First-principles data

gas-phase protolysis Ti(N(CH3)2)4 + NH3 → Ti(N(CH3)2)3(NH2) + HN(CH3)2; ωB97X-D3(BJ); length of the newly formed Ti–N bond in the first product: 1.93 Å; Ti-N Mayer BO (bond formed, product 1): 1.04; first product's Hirshfeld charge on titanium: 0.51 e; H-N distance (new bond, second product): 1.01 Å; Mayer's bond order for the new hydrogen-nitrogen bond in the second-listed product: 0.98
the gas-phase dissociation C6H5Br → C6H4Br (SMILES Brc1[c]cccc1) + H, parent molecule: bromobenzene; ωB97M-V//ωB97X-D3(BJ) (remark: not checked against measurements); BDE(0 K): 4.89 eV
low-density non-crystalline InGaZnO<sub>4</sub> (mass density 4.75 g/cm³), In atom (bonded to 5 O; 3.52 Å from the defect) at an O vacancy (charge 0; the missing O was bonded to 2 In and 1 Ga; nearest metals In at 1.5 Å, Ga at 1.9 Å, Zn at 3.0 Å, In at 3.1 Å and Ga at 3.4 Å); r²SCAN (remark: not checked against measurements; a learned potential made the glass; includes a lasting rearrangement of the glass; with the core hole its sign may differ); initial-state In 1s core-level binding energy shift relative to the In average in the defect-free film: 0.15 eV; In 1s BE shift (initial state only, same atom, defective minus pristine): 0.30 eV
Rh<sub>6</sub>Ti<sub>2</sub>B (Fm-3m, no. 225); r²SCAN; cell parameter a: 7.836 Å; vs observed: a = 7.819 Å (298 K)
bare Mo(110), C atom (bonded to 3 H and N; one of 8 alike) of intact adsorbed Zr(NMe2)4, coverage 0.89 per nm²; r2SCAN ΔSCF on r2SCAN+rVV10 geometries (remark: not checked against measurements); C 1s core-level shift (CLS) referenced to C bonded to 3 H and N in a free Zr(NMe2)4 molecule, with the adsorbate-free substrate's work function added: -0.70 eV; initial-state part of the C 1s shift (relative to C bonded to 3 H and N in gaseous Zr(NMe2)4, after adding the adsorbate-free surface's work function): 1.79 eV; final-state (screening) part of the C 1s shift (relative to C bonded to 3 H and N in gaseous Zr(NMe2)4, after adding the adsorbate-free surface's work function): -2.49 eV
anatase cell of 8 TiO<sub>2</sub> units with 2 In and 1 W occupying Ti positions, lowest arrangement found, stress-free, space group P1, the ideal anatase cell's axes a ≤ b; PBEsol (remark: not checked against measurements; includes local shifts around the defects); mean Ti polar displacement along the a axis: 0.033 Å; average polar displacement of Ti along b: 0.030 Å; mean polar off-centring of titanium along the c axis: 0.016 Å
diamond cubic Si (Fd-3m), Cu on Si's site, charge -1, no free-carrier scattering, 1e20 defects/cm³; HSE06 (partly with r2SCAN force constants) + T-matrix and Boltzmann transport (remark: the same calculation in r2SCAN missed its lab check on dopants that give free carriers; rough, as its electronic state depends on the k-points; the force constants are rough); lattice thermal conductivity κ<sub>L</sub> at 300 K for a boundary mean free path of 20 nm: 11.8 W/mK; lattice thermal conductivity κ<sub>L</sub> at 300 K for a boundary mean free path of 100 nm: 20.1 W/mK; lattice thermal conductivity κ<sub>L</sub> at 300 K for a boundary mean free path of 1000 nm: 27.3 W/mK
gaseous MoH2F4⁺, doublet, rearranged, cation of: tetrafluorodihydridomolybdenum; ωB97X-D3(BJ); Mo partial atomic charge (Hirshfeld): 1.11 e; lowest H Hirshfeld atomic charge: 0.00 e; Hirshfeld charge of the most positive hydrogen atom: 0.31 e; lowest F Hirshfeld atomic charge: -0.13 e; Hirshfeld charge of the most positive fluorine atom: -0.07 e; Hirshfeld spin population ρ<sub>spin</sub>(Mo): 0.84
rock salt GaN with Zn on 33.3% of the cation sites and Nb on 16.7% of the cation sites, stress-free, one quasi-random Ga24Zn16Nb8N48 cell; HSE06 on r2SCAN+rVV10 geometries (remark: the same calculation in r2SCAN+rVV10 missed its lab check); E − E<sub>wz</sub>: 529.1 meV per formula unit
non-crystalline SiO<sub>2</sub> with 4.1 surface OH groups per square nanometer, tetrakis(dimethylamido)hafnium adsorbed on a full inhibitor layer of HCOOH (bound by HCOOH + OH* → CHO2* + H2O; 4.1 per nm²), less one molecule per cell,, 1.45 nm² cell; r2SCAN+rVV10 (remark: one patch of a glass that a learned potential made; the slab has a lower form); nearest-neighbor distance from the molecule's Hf to inhibitor O: 2.47 Å; vertical distance of the precursor's Hf above the undisturbed layer's highest heavy atom: 0.2 Å; net molecular charge in the adsorbed state (Bader partitioning): 0.06 e
hydroxylated m-HfO<sub>2</sub>(-111) with terminal and bridging OH coverages of 2.3 and 2.3 nm⁻², surface Hf atom (bonded to 6 O, and to Cl of the adsorbate; 1.6 Å below the adsorbate-free surface's top heavy atom) beside intact adsorbed MoO2Cl2, coverage 0.76 per nm²; r2SCAN ΔSCF on r2SCAN+rVV10 geometries (remark: its lab check passed, but had no case like this; less sure for a transition metal in a compound); Hf 4f7/2 binding energy shift relative to the substrate peak: 0.18 eV; Hf 4f7/2 XPS shift due to initial-state effects, measured from the substrate's own peak: 0.11 eV; Hf 4f7/2 final-state shift vs. the substrate line: 0.07 eV
Y3GaC (Pm-3m), r2SCAN structure; r2SCAN+SOC (remark: its Fermi surface is small, so slight doping could change this greatly); resistivity–mean free path product, constant-λ approximation: 305 ×10⁻¹⁶ Ω m²
TiN (Fm-3m, no. 225), random distribution of Al on the Ti sublattice, 2.9 per 100 lattice sites, or 6% of the Ti sites; LDA on PBEsol geometries; density of states at the Fermi level: 0.39 states/(eV atom)
hydrogenated amorphous silicon nitride (SiN:H) with 20% H (modelled as Si44N62H26), reaction Si-N + NH3 → Si-NH2 + H-N of one molecule with one Si-N bond, at one 1.75 Å bond picked as typical, with the attacked Si bonded to 4 N, and the leaving N to 3 Si at angles of 116° and 125° to the bond; rev-vdW-DF2 on r2SCAN+rVV10 geometries (remark: barely checked against measurements; the glass is a bond-switching model; probably about 0.2 eV too low, to judge by coupled cluster on molecules; the attacked bond doesn't fully break); energy of the transition state with respect to the separated reactants (free molecule and glass): 2.94 eV; E<sub>TS</sub> − E(lowest state of the molecule beside the bond): 3.04 eV
isolated system of two neutral sulfur atoms, lowest electronic state found, relative to the separate atoms; scalar-relativistic ωB97M-V (remark: not checked against measurements); interaction energy ΔE<sub>int</sub> at 1 Å: 69.88 eV; interaction energy ΔE<sub>int</sub> at 1.1 Å: 42.63 eV; interaction energy ΔE<sub>int</sub> at 1.2 Å: 24.25 eV; interaction energy ΔE<sub>int</sub> at 1.3 Å: 12.34 eV; interaction energy ΔE<sub>int</sub> at 1.4 Å: 4.851 eV; interaction energy ΔE<sub>int</sub> at 1.5 Å: 0.285 eV
SiH<sub>2</sub>(OH)-Si(SiH<sub>3</sub>)<sub>2</sub>GeH<sub>3</sub>/H2O etch reaction (SiGe cluster model, Si-Si bond breaking, aqueous), 3 further explicit waters, in pure water, direct path with no adduct; B3LYP-D4/C-PCM (remark: this method missed its lab check); G(top) − G(bottom) at 25 °C for the two points that set the ωB97M-V barrier: 93.9 kJ mol⁻¹
Ru<sub>2</sub>Si (Pnma, no. 62), Si vacancy; r²SCAN (remark: not checked against measurements; its lowest form is Ru vacancy plus Ru on Si's site); migration volume ΔV<sub>m</sub> along [001]: 0.8 Å³; Vineyard attempt frequency along c: 820 THz; unstable-mode frequency (magnitude) at the saddle point for diffusion along [001]: 4.4 THz
gas-phase reaction Sc(OiPr)3 → Sc(OiPr)2 + OiPr; a collision-limit estimate on ωB97M-V//PBE0-D3(BJ) (remark: not checked against measurements); log10 of an upper bound on the high-pressure rate constant in s⁻¹ at 200 °C: -34.0; log10 of an upper bound on the high-pressure rate constant in s⁻¹ at 300 °C: -24.8; log10 of an upper bound on the high-pressure rate constant in s⁻¹ at 400 °C: -18.3
gas-phase dissociative electron attachment e⁻ + ZnH(NHtBu) → Zn(NHtBu)⁻ + H; PBE0-D3(BJ)//ωB97X-D3(BJ) (remark: not checked against measurements); thermochemical reaction threshold ΔE(0 K): 2.14 eV
gas-phase dissociative electron attachment e⁻ + GaH2(NMe3) → GaH2⁻ + NMe3; B2GP-PLYP-D3(BJ)//ωB97X-D3(BJ) (remark: not checked against measurements); thermochemical reaction threshold ΔE(0 K): -0.09 eV
clean (111) facet of Cu, reaction HfCpCl3 → Hf(C5H5)Cl2* + Cl* (HfCpCl3 = trichloro(cyclopentadienyl)hafnium), 0.88 nm² cell; RPBE//r2SCAN+rVV10 (remark: r2SCAN+rVV10 missed its lab check on barriers); activation barrier from the adsorbed state: 0.11 eV; transition-state energy relative to the separated reactants: 1.28 eV
Si(001) surface with a 2×1 surface unit cell and H termination, reaction GeH4(g) + H* → GeH3* + H2(g) (exchange with a surface group; the molecule's Ge atom gives one of its own H atoms to the leaving group, and takes the surface's) at a surface Ge atom next to Si, 2.36 nm² cell; ωB97M-V//r2SCAN+rVV10 (remark: not checked against measurements); binding energy before reaction (negative if bound): -0.27 eV; reaction energy ΔE, separated reactants → separated products: -0.39 eV; energy of the adsorbed products relative to the separated reactants, before desorption: -0.42 eV; desorption energy of the gaseous product: 0.03 eV
reaction Ru(chd)(CO)2* → Ru(CO)2* + chd* on Ru(0001), chd: 1,3-cyclohexadiene; r2SCAN+rVV10//rev-vdW-DF2 (remark: this method puts whole depositions too far uphill); energy of reaction with all species adsorbed separately: -0.31 eV
cubic TiSrO<sub>3</sub>, Al on the Sr site; DD-RSH-CAM (remark: this method missed its lab check on levels); zero-phonon transition energy for hole capture by the q = 0 defect: 3.91 eV; relaxation energy for hole capture in charge state 0: 1.15 eV; avg. phonon energy (h⁺ capture at q = 0): 82 meV; lower bound on the Huang–Rhys factor S for hole capture in charge state 0: 14.1; ΔE<sub>b</sub> (classical, nonradiative hole capture, q = 0): 1.65 eV; photoluminescence peak energy for radiative recombination of a valence-band hole with the defect in charge state 0: 2.75 eV
L12 Rh<sub>3</sub>Nb, r2SCAN structure; HSE06; average Fermi velocity: 7.69 ×10⁵ m/s
clean W(110) single-crystal surface, ordered monolayer of the thiol C11H24S (R-SH → RS* + ½ H2, R = undecyl), 4.72 molecules per nm², 1 per cell; optB88-vdW on rev-vdW-DF2 geometries (remark: this kind of calculation missed its lab check; such changes were mostly too negative; noisy by about 0.05 eV); work function change upon coating: -2.01 eV
gaseous Si(SiMe3)F2, name: difluoro(trimethylsilyl)silicon; B2GP-PLYP-D3(BJ)//ωB97X-D3(BJ) (remark: not checked against measurements); vertical ionization energy: 7.72 eV; vertical first electron affinity: 0.83 eV; electron affinity (adiabatic): 1.46 eV; vertical detachment energy (VDE) of the anion: 1.98 eV
isolated slab of 3 cation layers cleaved from bulk rutile TiO<sub>2</sub> (P42/mnm) along the (101) plane, bare; r2SCAN+rVV10 (remark: this method missed its lab check); interlayer relaxation between cation layers 1 and 2 relative to the bulk (numbered from the surface, averaged over both faces): -3.2 %
gas-phase formation of Nb(SiH<sub>3</sub>)(CH<sub>3</sub>)<sub>3</sub>Cl and HCl from Nb(CH<sub>3</sub>)<sub>3</sub>Cl<sub>2</sub> and SiH<sub>4</sub> by silylation; ωB97M-V//ωB97X-D3(BJ); Eckart tunneling coefficient of the highest-lying transition state at 100 °C: 1; Eckart tunneling coefficient of the highest-lying transition state at 200 °C: 1; Eckart tunneling coefficient of the highest-lying transition state at 300 °C: 1; Eckart tunneling coefficient of the highest-lying transition state at 400 °C: 1
hydroxylated (0001) surface of α-Al<sub>2</sub>O<sub>3</sub> with a bridging OH density of 15.3 nm⁻², O atom (in a molecule with no bond to the surface; bonded to C; accepting 2 H bonds from O) of intact adsorbed acetylacetone (enol), coverage 0.73 per nm²; HSE06 ΔSCF on r2SCAN+rVV10 geometries (remark: not checked against measurements; less sure, as electrons probably drifted into a level that the hole pulls down); O 1s binding energy shift relative to O bonded to C in gas-phase acetylacetone: -0.75 eV
β-Si3N4(0001) with 6.0 NH2 and 6.0 NH per nm², band of the rock of NH2 bonded to Hf and Si (mixed with the twist of NH2 bonded to Hf and Si; one mode per cell) at the reacting site after the step N-H* + Hf(OMe)4 → N-Hf(OMe)3* + MeOH, 1.5 nm² cell; PBEsol (remark: not checked against measurements; the product may have lower forms; less sure, as it couples to atoms that were held); IR intensity per cell with the field normal to the surface: 27 km/mol
shorted metal-ferroelectric-metal structure of Pca2_1 Hf<sub>0.5</sub>Zr<sub>0.5</sub>O<sub>2</sub>(001) with W(110) as top and bottom electrodes, 8 cation planes thick, ordered alloy, bcc W strained to fit the film, abrupt single-domain model, polarization counted from cubic fluorite, with 1/2 H added for each outermost cation at its top interface, at the top electrode; RPBE on r2SCAN+rVV10 geometries (remark: the same calculation in r2SCAN+rVV10 missed its lab check; includes any change in the interface's bonding); electron barrier with polarization pointing away from the electrode minus that with it pointing toward the electrode: 0.07 eV